DFT results

isolated Re atom on substrate-free 1T-HfS2 single layer with a cross-layer S vacancy pair on nearest-neighbour top and bottom sites by r²SCAN+rVV10 (remark: not checked against measurements; leaving the opening costs more) → through-sheet diffusion barrier from where the atom lands 1.38 eV
single Ru atom on a free-standing 1H-MoS2 sheet one layer thick, with one S vacancy on its upper face, stretched 2% biaxially by HSE06+rVV10 on r²SCAN+rVV10 geometries (remark: not checked against measurements; from below, a trap on the path costs more to leave; assumes that the spin changes freely) → out-of-plane diffusion barrier across the sheet from the top side, from the landing site 3.20 eV, permeation barrier through the sheet from the lower side, relative to the adsorption site where the atom lands 1.13 eV
Hf/1H-WS2 monolayer with one upper-face S monovacancy (one Hf atom, no substrate) by HSE06+rVV10 on r²SCAN+rVV10 geometries (remark: not checked against measurements) → out-of-plane diffusion barrier across the sheet from the top side, from the landing site 6.33 eV, permeation barrier through the sheet from the lower side, relative to the adsorption site where the atom lands 2.55 eV
one Cr atom adsorbed on 4% biaxially tensile-strained free-standing pristine graphene by rev-vdW-DF2 on r²SCAN+rVV10 geometries (remark: not checked against measurements; assumes that the spin changes freely) → through-sheet diffusion barrier from where the atom lands 5.72 eV
Ni/1H-MoS2 monolayer with one upper-face S monovacancy (one Ni atom, no substrate) by HSE06+rVV10 on r²SCAN+rVV10 geometries (remark: not checked against measurements) → out-of-plane diffusion barrier across the sheet from the top side, from the landing site 4.21 eV, permeation barrier through the sheet from the lower side, relative to the adsorption site where the atom lands 2.95 eV
one Pb atom on free-standing monolayer 1H-WS2 with one W vacancy by RPBE on r²SCAN+rVV10 geometries (remark: not checked against measurements; leaving the opening costs more) → through-sheet diffusion barrier from where the atom lands 1.83 eV
lone palladium atom on a free-standing one-layer h-BN membrane with a 21.8° pentagon/heptagon tilt grain boundary of the B-B bonded type by HSE06+rVV10 on r²SCAN+rVV10 geometries (remark: not checked against measurements) → out-of-plane diffusion barrier across the sheet from the top side, from the landing site 4.00 eV, permeation barrier through the sheet from the lower side, relative to the adsorption site where the atom lands 3.87 eV
one Au atom on free-standing graphene with a divacancy whose 4 rim atoms are replaced by N and O in turn by r²SCAN+rVV10 (remark: not checked against measurements) → through-sheet diffusion barrier from where the atom lands 0.88 eV
individual Cu atom on a free-standing 1H-WSe2 membrane with a defect cut from its upper face by removing one W and three Se atoms bonded to it by r²SCAN+rVV10 (remark: not checked against measurements; leaving the opening costs more) → out-of-plane diffusion barrier across the sheet from the top side, from the landing site 0.02 eV
isolated In atom on substrate-free 1T-SnS2 single layer with a cross-layer S vacancy pair on nearest-neighbour top and bottom sites by rev-vdW-DF2 on r²SCAN+rVV10 geometries (remark: not checked against measurements) → through-sheet diffusion barrier from where the atom lands 1.87 eV, energy barrier for passing through the monolayer from its lowest-energy site 1.82 eV
Ti adatom on free-standing 1T-phase PtSe2 monolayer with a single Pt monovacancy by RPBE on r²SCAN+rVV10 geometries (remark: not checked against measurements; may not be converged; the atom pulls one of the sheet's from its place; from below, a trap on the path costs more to leave) → out-of-plane diffusion barrier across the sheet from the top side, from the landing site 4.81 eV, permeation barrier through the sheet from the lower side, relative to the adsorption site where the atom lands 0.21 eV
Pt/1H-MoTe2 monolayer with one upper-face Te monovacancy (one Pt atom, no substrate) by HSE06+rVV10 on r²SCAN+rVV10 geometries (remark: not checked against measurements; from below, a trap on the path costs more to leave) → out-of-plane diffusion barrier across the sheet from the top side, from the landing site 3.37 eV, permeation barrier through the sheet from the lower side, relative to the adsorption site where the atom lands 0.63 eV
Re single atom on suspended monolayer h-BN containing a four-atom vacancy cluster (B + 3 nearest neighbours) by RPBE on r²SCAN+rVV10 geometries (remark: not checked against measurements; the path didn't fully converge; leaving the opening costs more) → through-sheet diffusion barrier from where the atom lands 0.22 eV
one Pt atom on free-standing monolayer 1H-MoS2 with O in place of both S atoms of one column by r²SCAN+rVV10 (remark: not checked against measurements) → through-sheet diffusion barrier from where the atom lands 3.75 eV
one Ag adatom on free-standing monolayer 1H-MoS2 with a pore made by emptying the three S columns around one ring by r²SCAN+rVV10 (remark: not checked against measurements; assumes that the spin changes freely) → through-sheet diffusion barrier from where the atom lands 2.42 eV
Mg (single atom) / free-standing pristine 1L 1T-SnS2 by r²SCAN+rVV10 (remark: not checked against measurements; may not be converged) → through-sheet diffusion barrier from where the atom lands 3.43 eV
one Nb atom on free-standing monolayer 1H-MoS2 with a vacancy of one Mo and three of its S neighbours (cut from the upper face) by RPBE on r²SCAN+rVV10 geometries (remark: not checked against measurements; a trap on the path costs more to leave; from below, a trap on the path costs more to leave; leaving the opening costs more) → out-of-plane diffusion barrier across the sheet from the top side, from the landing site 1.43 eV, permeation barrier through the sheet from the lower side, relative to the adsorption site where the atom lands 0.06 eV
one Au atom on free-standing monolayer h-BN with a four-atom hole (one B and its three neighbours) by HSE06+rVV10 on r²SCAN+rVV10 geometries (remark: not checked against measurements; leaving the opening costs more) → through-sheet diffusion barrier from where the atom lands 0.07 eV
isolated Co atom on substrate-free 1T-ZrS2 single layer with a cross-layer S vacancy pair on nearest-neighbour top and bottom sites by r²SCAN+rVV10 (remark: not checked against measurements; the empty opening is metastable) → through-sheet diffusion barrier from where the atom lands 1.67 eV
single Zn atom on free-standing ML 1H-TaS2 with one empty S column by RPBE on rev-vdW-DF2 geometries (remark: not checked against measurements) → through-sheet diffusion barrier from where the atom lands 1.75 eV
one Al atom on free-standing monolayer 1H-MoS2 with two S vacancies, one in each face and as close as they can be, at 6% biaxial tension by rev-vdW-DF2 on r²SCAN+rVV10 geometries (remark: not checked against measurements; leaving the opening costs more) → through-sheet diffusion barrier from where the atom lands 1.06 eV, energy barrier for passing through the monolayer from its lowest-energy site 1.15 eV
isolated Ir atom on substrate-free 1T-PtSe2 single layer with a cross-layer Se vacancy pair on nearest-neighbour top and bottom sites by RPBE on r²SCAN+rVV10 geometries (remark: not checked against measurements; leaving the opening costs more) → through-sheet diffusion barrier from where the atom lands 1.05 eV
Ca adatom on free-standing graphene with a divacancy having 4 edge C atoms substituted by N by rev-vdW-DF2 on r²SCAN+rVV10 geometries (remark: not checked against measurements; leaving the opening costs more) → through-sheet diffusion barrier from where the atom lands 2.06 eV
one In atom on free-standing monolayer 1H-MoS2 with a 21.8° tilt boundary of pentagons and heptagons, with S-S bonds by r²SCAN+rVV10 (remark: not checked against measurements) → through-sheet diffusion barrier from where the atom lands 2.06 eV
one Ta atom on free-standing single-layer 1H-MoS2 with a lone substitutional Nb on one Mo position by rev-vdW-DF2 on r²SCAN+rVV10 geometries (remark: not checked against measurements; a trap on the path costs more to leave; assumes that the spin changes freely) → through-sheet diffusion barrier from where the atom lands 1.40 eV
V (single atom) / free-standing pristine 1L 1T-PtSe2 by HSE06+rVV10 on r²SCAN+rVV10 geometries (remark: not checked against measurements; a trap on the path costs more to leave) → through-sheet diffusion barrier from where the atom lands 0.22 eV
one Cr adatom on free-standing monolayer 1H-MoS2 with a pore made by emptying the three S columns around one ring by HSE06+rVV10 on r²SCAN+rVV10 geometries (remark: not checked against measurements; assumes that the spin changes freely; leaving the opening costs more) → through-sheet diffusion barrier from where the atom lands 1.84 eV
one K atom on free-standing monolayer h-BN with a six-atom hole (one ring) by r²SCAN+rVV10 (remark: not checked against measurements; the saddle is unconfirmed; leaving the opening costs more) → through-sheet diffusion barrier from where the atom lands 0.00 eV
one In adatom on unsupported graphene with one missing C atom, under 6% biaxial tension by rev-vdW-DF2 on r²SCAN+rVV10 geometries (remark: not checked against measurements) → through-sheet diffusion barrier from where the atom lands 0.54 eV
individual Co atom on a free-standing 1H-MoSe2 membrane with a defect cut from its upper face by removing one Mo and three Se atoms bonded to it by r²SCAN+rVV10 (remark: not checked against measurements; the atom falls into the opening, which then holds it; a hop in from further out wasn't calculated; leaving the opening costs more) → out-of-plane diffusion barrier across the sheet from the top side, from the landing site 0.00 eV, permeation barrier through the sheet from the lower side, relative to the adsorption site where the atom lands 0.00 eV
W adatom on free-standing 1L 1H-MoS2 with a MoS6 nanopore (one Mo and all six S bonded to it absent) by rev-vdW-DF2 on r²SCAN+rVV10 geometries (remark: not checked against measurements; the empty opening is metastable; a trap on the path costs more to leave; assumes that the spin changes freely; leaving the opening costs more) → through-sheet diffusion barrier from where the atom lands 0.36 eV
single Al adatom on free-standing monolayer h-BN with one B monovacancy under 2% biaxial tensile strain by RPBE on r²SCAN+rVV10 geometries (remark: not checked against measurements; the saddle is unconfirmed; leaving the opening costs more) → through-sheet diffusion barrier from where the atom lands 0.01 eV